{"formula": "TiMoGe₂Si₂", "sg": "Amm2", "case": "-2% uniaxial strain along [001]", "xc": "CHGNet 0.3.0 (machine-learned potential)", "average volume per atom [Å3/atom]": 14.9}